bixbyite diindium trioxide, Mg substituting for In adjacent to an In vacancy defect (Mg_In–Vac_In), on In bonded to 6 O at 2.18 Å on average and In bonded to 6 O at 2.19 Å on average, magnetization 0 μB per cell at charge -2 and 1 μB per cell at charge -3, not the lowest-energy form at charge -2
functional: HISS
remark: one charge is never the lowest (negative U); a lower electronic state was found; the pair isn't bound at some charges; one vibration describes it poorly; from an extrapolated curve; such barriers missed their lab check, and real ones can be far lower
Marcus activation energy for electron capture by the defect in charge state -2: 0.66 eV

c-elemental silicon, Pt substitutional adjacent to interstitial F (Pt_Si–Fᵢ), spin magnetic moments of 1 and 0 μB in charge states 0 and -1, respectively, metastable in charge state 0
functional: HSE
remark: such barriers missed their lab check, and real ones can be far lower
Marcus activation energy for electron capture by the defect in charge state 0: 0.45 eV
Marcus barrier for hole capture in charge state -1: 0.25 eV

wurtzite gallium mononitride in P6₃mc, no. 186, S substituting for N adjacent to a Ga vacancy defect (S_N–Vac_Ga), spin magnetic moments of 3 and 2 μB in charge states +1 and 0, respectively, metastable in charge state 0
functional: r²SCAN
remark: the spin is unsure; other motions may carry the capture; the carrier moves to other atoms on the way, and a lower barrier may exist; such barriers missed their lab check, and real ones can be far lower
Marcus activation energy for electron capture by the defect in charge state +1: 1.03 eV

zinc-blende indium monophosphide in F4̄3m, no. 216, Cu substituting for In (Cu_In), total magnetization (μB): 2 for q = 0, 1 for q = -1
functional: DD-r²SCAN
remark: such barriers missed their lab check, and real ones can be far lower
Marcus barrier for hole capture in charge state -1: 0.16 eV

4H-carborundum, Ge substituting for Si adjacent to a Si-on-C antisite defect (Ge_Si–Si_C), hk configuration, Si(h) and C(k) sites, total magnetic moment 1 μ_B for q = +1 and 0 μ_B for q = 0
functional: DD-r²SCAN
remark: the same atoms are lower as another defect; such barriers missed their lab check, and real ones can be far lower
Marcus barrier for hole capture in charge state 0: 0.01 eV

baddeleyite-type hafnium(IV) oxide, Si substituting for Hf adjacent to Si substituting for Hf (Si_Hf–Si_Hf), spin magnetic moments of 0 and 1 μB in charge states -2 and -3, respectively, metastable in charge state -2
functional: HSE
remark: a lower electronic state was found; one charge is never the lowest (negative U); the pair isn't bound at some charges; one vibration describes it poorly; from an extrapolated curve; such barriers missed their lab check, and real ones can be far lower
Marcus activation energy for electron capture by the defect in charge state -2: 0.38 eV

beta-gallium sesquioxide, Al substituting for Ga adjacent to an O vacancy defect (Al_Ga–Vac_O), 6 O around the Ga site (mean 2.00 Å) and 4 Ga around the O site (mean 2.01 Å), M = 0 μ_B for charge +2, 1 μ_B for charge +1, charge +1 in its metastable form
functional: HSE
remark: one charge is never the lowest (negative U); it has rearranged away from the named sites; the pair isn't bound at some charges; the host also self-traps holes; from an extrapolated curve; such barriers missed their lab check, and real ones can be far lower
Marcus barrier for hole capture in charge state +1: 2.24 eV

C (carbon) in Fd3̄m, no. 227, Zr substitutional (Zr_C), total magnetization (μB): 1 for q = +1, 0 for q = 0
functional: DD-r²SCAN
remark: such barriers missed their lab check, and real ones can be far lower
Marcus barrier for hole capture in charge state 0: 0.12 eV

corundum (aluminum(III) oxide), Co substituting for Al (Co_Al), spin magnetic moments of 0 and 1 μB in charge states 0 and -1, respectively, metastable in charge state -1
functional: r²SCAN
remark: a lower electronic state was found; such barriers missed their lab check, and real ones can be far lower
Marcus activation energy for electron capture by the defect in charge state 0: 0.89 eV
Eb,p (classical, CC diagram, q = -1 before capture): 1.05 eV
Marcus barrier for hole capture in charge state -1: 0.86 eV

ordered Hf₀.₅Zr₀.₅O₂ in Pc, no. 7, oxygen–zirconium divacancy (Vac_O–Vac_Zr), at an O site coordinated by 1 Hf and 2 Zr (mean distance 2.11 Å), magnetic moment 0 μB in charge state 0 and 1 μB in charge state -1
functional: DD-r²SCAN
remark: one charge is never the lowest (negative U); the carrier changes its orbital on the way; from an extrapolated curve; such barriers missed their lab check, and real ones can be far lower
Marcus activation energy for electron capture by the defect in charge state 0: 0.04 eV

monoclinic ZrO2 in P21/c, Ir on Zr's site, net spin 2 μB at charge +1 and 1 μB at charge 0
functional: HISS
remark: the spin is unsure; the host also self-traps holes; such barriers missed their lab check, and real ones can be far lower
Marcus barrier for hole capture in charge state 0: 0.35 eV

rutile germanium(IV) oxide in P4₂/mnm, no. 136, Zn substituting for Ge (Zn_Ge), spin magnetic moments of 2 and 1 μB in charge states 0 and -1, respectively, metastable in charge state 0
functional: HISS
remark: a lower electronic state was found; a real capture probably passes through an excited state; the carrier changes its orbital on the way; such barriers missed their lab check, and real ones can be far lower
Marcus activation energy for electron capture by the defect in charge state 0: 0.57 eV
Marcus barrier for hole capture in charge state -1: 0.00 eV

MgO in Fm-3m, Pd on Mg's site, net spin 2 μB at charge 0 and 1 μB at charge -1
functional: HISS
remark: such barriers missed their lab check, and real ones can be far lower
Marcus activation energy for electron capture by the defect in charge state 0: 0.37 eV
Eb,p (classical, CC diagram, q = -1 before capture): 2.50 eV
Marcus barrier for hole capture in charge state -1: 2.01 eV

zinc-blende gallium monophosphide, Os substituting for Ga (Os_Ga), total magnetization (μB): 0 for q = +1, 1 for q = 0
functional: DD-r²SCAN
remark: such barriers missed their lab check, and real ones can be far lower
Marcus activation energy for electron capture by the defect in charge state +1: 1.80 eV
Eb,p (classical, CC diagram, q = 0 before capture): 1.13 eV
Marcus barrier for hole capture in charge state 0: 0.87 eV

β-trisilicon tetranitride, N vacancy defect adjacent to interstitial H (Vac_N–Hᵢ), N site with 3 Si ligands, mean bond length 1.73 Å, net spin moment 1 μB when the charge is +1 and 0 μB when it is 0, metastable geometry at charge +1
functional: DD-r²SCAN
remark: one charge is never the lowest (negative U); such barriers missed their lab check, and real ones can be far lower
Marcus activation energy for electron capture by the defect in charge state +1: 2.27 eV
Eb,p (classical, CC diagram, q = 0 before capture): 0.00 eV
Marcus barrier for hole capture in charge state 0: 0.01 eV

α-quartz silicon(IV) oxide in P3₂21, no. 154, C substituting for Si adjacent to an O vacancy defect (C_Si–Vac_O), spin magnetic moments of 1 and 0 μB in charge states +1 and 0, respectively, metastable in charge state +1
functional: HISS
remark: one charge is never the lowest (negative U); other motions may carry the capture; one vibration describes it poorly; such barriers missed their lab check, and real ones can be far lower
Marcus activation energy for electron capture by the defect in charge state +1: 0.18 eV

BN in F-43m, Ni on B's site, net spin 2 μB at charge +1 and 3 μB at charge 0
functional: HSE
remark: the carrier changes its orbital on the way; such barriers missed their lab check, and real ones can be far lower
Marcus barrier for hole capture in charge state 0: 0.02 eV

zinc-blende Si₀.₅Ge₀.₅, B substituting for Si adjacent to a Si vacancy defect (B_Si–Vac_Si), chemically ordered alloy, total spin moment of 0 μ_B in the +1 charge state and 1 μ_B in the 0 charge state
functional: HSE
remark: the same atoms are lower as another defect; the carrier changes its orbital on the way; such barriers missed their lab check, and real ones can be far lower
Marcus activation energy for electron capture by the defect in charge state +1: 1.42 eV
Eb,p (classical, CC diagram, q = 0 before capture): 0.00 eV
Marcus barrier for hole capture in charge state 0: 0.00 eV

zinc-blende gallium monoarsenide, O substituting for As adjacent to interstitial H (O_As–Hᵢ), total magnetization (μB): 0 for q = +2, 1 for q = +1
functional: r²SCAN
remark: one charge is never the lowest (negative U); other motions may carry the capture; one vibration describes it poorly; such barriers missed their lab check, and real ones can be far lower
Marcus activation energy for electron capture by the defect in charge state +2: 0.02 eV

cubic Y2O3 in Ia-3, Cl on O's site, net spin 1 μB at charge 0 and 2 μB at charge -1
functional: HSE
remark: the carrier changes its orbital on the way; from an extrapolated curve; such barriers missed their lab check, and real ones can be far lower
Marcus activation energy for electron capture by the defect in charge state 0: 0.11 eV

2H-aluminium nitride, C substituting for Al (C_Al), spin magnetic moments of 0 and 1 μB in charge states -1 and -2, respectively, metastable in charge state -1
functional: HSE
remark: it has rearranged away from the named sites; one charge is never the lowest (negative U); the carrier changes its orbital on the way; one vibration describes it poorly; from an extrapolated curve; such barriers missed their lab check, and real ones can be far lower
Marcus activation energy for electron capture by the defect in charge state -1: 0.33 eV

hexagonal lanthanum sesquioxide, C substituting for O (C_O), spin magnetic moments of 1 and 2 μB in charge states +3 and +2, respectively, metastable in charge state +3
functional: HSE
remark: one charge is never the lowest (negative U); such barriers missed their lab check, and real ones can be far lower
Marcus activation energy for electron capture by the defect in charge state +3: 0.91 eV

diamond-cubic germanium, Pd substitutional (Pd_Ge), total magnetization (μB): 1 for q = +1, 0 for q = 0
functional: HSE
remark: the spin is unsure; such barriers missed their lab check, and real ones can be far lower
Marcus activation energy for electron capture by the defect in charge state +1: 1.04 eV
Eb,p (classical, CC diagram, q = 0 before capture): 0.01 eV
Marcus barrier for hole capture in charge state 0: 0.01 eV

zircon-type hafnium(IV) silicate, Zn substituting for Hf (Zn_Hf), total magnetization (μB): 1 for q = -1, 0 for q = -2
functional: DD-r²SCAN
remark: one charge is never the lowest (negative U); the carrier changes its orbital on the way; such barriers missed their lab check, and real ones can be far lower
Marcus barrier for hole capture in charge state -2: 0.05 eV